Calculated properties

1. Sc2Ti2Sn2O (space group I4/mmm), F substituting for O, 1 in 5: r2SCAN+rVV10+SOC density of states within about 0.4 eV of the Fermi level 0.843 states/eV per atom
2. intermetallic AgAuNi6In2 (space group Cm): DFT (LDA) density of states within about 0.4 eV of the Fermi level 1.028 states/eV per atom, energy of mixing from AgNi3In and AuNi3In in the P-1 structure -3.475 meV/atom
3. Nb2W2S7Te (space group P3m1), Sb substituting for Nb (3-fold site), 16.7% Sb: r2SCAN+D3(BJ) density of states within about 0.4 eV of the Fermi level 0.324 states/eV per atom
4. VNi3Se4 (vanadium nickel selenide) (space group P-43m): hybrid DFT (HSE06) density of states within about 0.4 eV of the Fermi level 0.712 states/eV per atom
5. BaAgO2 (space group P4/mmm), Ca substituting for Ba, 25% Ca: DFT (r2SCAN) density of states within about 0.4 eV of the Fermi level 0.167 states/eV per atom
6. YSc2AlC (yttrium scandium aluminum carbide) (space group P4/mmm), V_Y^{0}, supercell of 30 atoms: BEEF-vdW density of states within about 0.4 eV of the Fermi level 0.593 states/eV per atom
7. Fe11Si (iron silicide) (space group C2/m): HSEsol density of states within about 0.4 eV of the Fermi level 0.392 states/eV per atom, spin polarisation near the Fermi level -38.82 %, largest spin moment on one atom 3.049 μB
8. FeNiAs (iron nickel arsenide) (space group P-62m), Pt_Ni, 1 out of 9: DFT-PBEsol (remark: not the ground state) density of states within about 0.4 eV of the Fermi level 0.837 states/eV per atom, spin polarisation near the Fermi level -49.33 %, net spin moment of the cell 12.8 μB, largest spin moment on one atom 1.826 μB
9. SrNb5O8 (strontium niobium oxide) (space group P4/m): HISS density of states within about 0.4 eV of the Fermi level 0.121 states/eV per atom
10. intermetallic Ti2NbMo5 (space group I4/mmm), Ta_Nb, 1 out of 4: r2SCAN+SOC density of states within about 0.4 eV of the Fermi level 0.990 states/eV per atom
11. HfWTi2O8 (hafnium tungsten titanium oxide) (space group P-4m2), N_O (next to 1 Ti and 2 W), N doping level: 12.5%: DFT (r2SCAN) density of states within about 0.4 eV of the Fermi level 0.387 states/eV per atom
12. Hf3Rh2NiInAl2 (space group Cm): DFT-PBEsol density of states within about 0.4 eV of the Fermi level 0.488 states/eV per atom
13. intermetallic La2Ir2Ni (space group C2/m), Ag_Ir, 1 out of 12: HISS density of states within about 0.4 eV of the Fermi level 0.432 states/eV per atom
14. intermetallic Sc2RuZn4 (space group P4/nmm), Zr_Sc (10-fold site), 1 out of 8: DFT-PBEsol density of states within about 0.4 eV of the Fermi level 0.320 states/eV per atom
15. intermetallic WAu3 (space group Fm-3m): DFT (r2SCAN) density of states within about 0.4 eV of the Fermi level 0.977 states/eV per atom
16. Ta3NbSe8 (space group Imm2): rev-vdW-DF2 density of states within about 0.4 eV of the Fermi level 0.677 states/eV per atom, energy of mixing from TaSe2 and NbSe2 in the P63/mmc structure -1.197 meV/atom
17. Pt5NiAs (platinum nickel arsenide) (space group Pmmm), Ga_As, 1 out of 4: DFT-PBEsol density of states within about 0.4 eV of the Fermi level 1.124 states/eV per atom, net spin moment of the cell 0.000 μB, largest spin moment on one atom 0.688 μB
18. SiSn (space group I-4m2), Ge_Sn (next to 4 Sn), Ge doping level: 10%: DFT-PBEsol density of states within about 0.4 eV of the Fermi level 0.087 states/eV per atom
19. Sc4BiSe3 (scandium bismuth selenide) (space group Pmmm): DFT (LDA) density of states within about 0.4 eV of the Fermi level 0.608 states/eV per atom
20. C15 YbIr2, Yb_Ir^{0}, supercell of 24 atoms: DFT-PBEsol density of states within about 0.4 eV of the Fermi level 0.698 states/eV per atom
21. Zr2Nb3TaGe4 (zirconium niobium tantalum germanide) (space group Pm): DFT (r2SCAN) density of states within about 0.4 eV of the Fermi level 0.347 states/eV per atom, energy of mixing from Zr5TaGe4 and Nb5TaGe4 in the P4/m structure -7.135 meV/atom
22. Ta3MoZn8 (space group P3m1), Ga substituting for Zn (site 1 of 4), 1 in 24: BEEF-vdW density of states within about 0.4 eV of the Fermi level 0.377 states/eV per atom
23. MgLa2CBi (space group P4/mmm): AM05 (remark: doubtful) density of states within about 0.4 eV of the Fermi level 0.508 states/eV per atom
24. Pt2Si (platinum silicide) (space group P31m): SCAN+rVV10 density of states within about 0.4 eV of the Fermi level 0.205 states/eV per atom
25. CaPtSb (calcium platinum antimonide) (space group Pnma), As_Sb, As doping level: 25%: DFT (r2SCAN) density of states within about 0.4 eV of the Fermi level 0.389 states/eV per atom
26. BaLa4FeCu4O13 (space group P4/m): SOGGA density of states within about 0.4 eV of the Fermi level 0.273 states/eV per atom, spin polarisation near the Fermi level -32.73 %, largest spin moment on one atom 3.143 μB
27. MgCu6O8 (magnesium copper oxide) (space group Fm-3m), Mg_i^{0}, supercell of 30 atoms: DFT-PBEsol density of states within about 0.4 eV of the Fermi level 0.418 states/eV per atom
28. Y2ZrRh3 (space group P-3m1): rVV10 density of states within about 0.4 eV of the Fermi level 0.647 states/eV per atom
29. La3IrIn3Sn2 (space group P-62m), Y substituting for La, 16.7% Y: HSE03 density of states within about 0.4 eV of the Fermi level 0.294 states/eV per atom
30. Ta3Si5C8 (space group Pm), Ga_Si (site 4 of 5), 1 out of 10: hybrid DFT (HSE06) density of states within about 0.4 eV of the Fermi level 0.283 states/eV per atom
31. HfTiN2 (hafnium titanium nitride) (space group I41/amd), V_N^{0}, supercell of 32 atoms: OFR2 density of states within about 0.4 eV of the Fermi level 0.404 states/eV per atom
32. L12 VCo3, Pd_V, 1 out of 8: MS-PBEl density of states within about 0.4 eV of the Fermi level 0.927 states/eV per atom